DFT results

Compound  Space group  System  Theory  Remark  Work function [eV]
tetragonal Ni₄Cu₃  I4/mmm  (100) facet, 3.7 Å thin film  HSE12s  doubtful  4.10
IrRh3Cu3  P63/m  (0001) surface, 6.5 Å film  r2SCAN+SOC  -  5.10
monoclinic BaIn₃Bi₂  C2/m  (110) facet, 5.3 Å thin film  HSE06  -  3.70
Li2Nb2Se3S  P3m1  (11-20) surface, 5.2 Å film  PBEsol  doubtful: the cell isn't fully relaxed  4.50
hexagonal Y₃CuAl₅  P6̄2m  (101̄0) facet, 6.0 Å thin film  LDA  -  3.49
hexagonal Sc₂AuAl₃  P6₃/mmc  (101̄0) facet, 4.6 Å thin film  HSE06  -  3.72
monoclinic NiCo₂Se₄  C2/m  (010) facet, 7.1 Å thin film  r2SCAN  -  5.17
monoclinic NiNb₂S₆  C2/m  atomically thin sheet, thickness of 2 layers  rVV10  -  5.80
rhombohedral CoCu₅Al  R3m  (112̄0) facet, 3.8 Å thin film  r2SCAN  -  4.51
orthorhombic Pd₄Ag  Immm  (110) facet, 9.0 Å thin film  PBEsol  -  5.27
tetragonal MgZrSb  P4/nmm  (001) facet, 14.7 Å thin film  WC  -  3.75
SrCu2In5  C2/m  (010) surface, 7.8 Å film  PBEsol  -  4.01
monoclinic HfTi₄C₂N₃  C2/m  (001) facet, 19.3 Å thin film  HSE06  -  3.67
monoclinic CoNi  C2/m  (001) facet, 15.1 Å thin film  mBEEF  -  4.54
trigonal Nb₂Se₃  P3m1  atomically thin sheet, 1-layer slab  r2SCAN  doubtful  5.28
hexagonal CoNiGe  P6̄2m  (101̄0) facet, 5.7 Å thin film  r2SCAN+rVV10  -  4.72